Compound  Space group  Method  B0 [GPa]
intermetallic Ti3Cu4Al2  P-3m1  SevenNet-l3i5 (machine-learned potential)  130
NaSr2Pb2B3N6  Fmmm  HISS  84
intermetallic Co11Cu3  P-6m2  EAM (force field)  167
intermetallic NbCo3Al2  P4/mmm  MACE-MPA-0 (machine-learned potential)  189
La2Sb4O8BrCl  I4/mmm  SevenNet-0+D3(BJ) (machine-learned potential)  66
HfTa2WC4 (hafnium tantalum tungsten carbide)  Cm  DFT (r2SCAN)  323
intermetallic MnNiFe6Co6  Amm2  MACE-MPA-0 (machine-learned potential)  184
CoNiZnGe (cobalt nickel zinc germanide)  F-43m  MACE-MPA-0 (machine-learned potential)  167
intermetallic NbPtCu  P-6m2  MACE-MPA-0 (machine-learned potential)  224
Li2AgAsS4  I-42m  DFT (PBEsol)  41
intermetallic BaMgAuZn  R3m  DFT (PBEsol)  41
CdZn2S3  Cmc21  DFT (PBEsol)  73